{"compound": "hexagonal ruthenium metal (Ru)", "space_group": "P6_3/mmc", "system": "suspended (11-20)-oriented film, 0.68 nm in thickness,, 5 atomic layers, with 5 N atoms/nm² adsorbed in an ordered layer on the top face", "method": "r2SCAN", "remark": "magnetic here, unlike the bulk, perhaps spuriously", "relaxed d_1,2 (top layer = 1) [Å]": 1.269, "relaxed d_2,3 (top layer = 1) [Å]": 1.377, "relaxed d_3,4 (top layer = 1) [Å]": 1.333}